DFT results

BaS2O7 in P-1, Ba monovacancy, site 1h at 0.5 0.5 0.5 by r2SCAN with HSE06 band edges (remark: further charges may be stable; From another starting structure this defect rearranged the whole cell, so a lower form exists, its energies are upper limits, and its levels may be wrong) → zero-phonon line for electron capture in charge state -1 3.85 eV, E_rel (e⁻ capture at q = -1) 1.68 eV, average phonon energy for electron capture in charge state -1 91 meV, classical CC-diagram barrier to nonradiative electron trapping by a defect of charge -1 0.70 eV, PL peak position for radiative electron capture by the -1 charge state 2.17 eV, spectral width of the emission at T = 300 K (e⁻ capture, initial q = -1) 0.95 eV
TiHfO4 in P2/c, Hf-site Cr by r2SCAN with HSE06 band edges (remark: further charges may be stable) → zero-phonon line for electron capture in charge state 0 3.02 eV, E_rel (e⁻ capture at q = 0) 1.05 eV, average phonon energy for electron capture in charge state 0 73 meV, lower-bound Huang-Rhys factor for capture of an electron by the defect with charge 0 14.3, classical CC-diagram barrier to nonradiative electron trapping by a defect of charge 0 0.93 eV, PL peak position for radiative electron capture by the 0 charge state 1.97 eV